Calculated properties

* Mg2Zn2S3Se (space group Cm), 2 + 2 superlattice: DFT (PBE) mean electron effective mass 0.20 m_e
* CdMg3Se2S2 (space group Cm), 1 + 1 superlattice: DFT (PBEsol) mean electron effective mass 0.20 m_e
* ScAlO₃ (space group Pm3̄m): r2SCAN meta-GGA mean electron effective mass 0.64 m_e
* Ba₂TiSnO₆ (space group P4/mmm): DFT-LDA (remark: doubtful) mean electron effective mass 0.63 m_e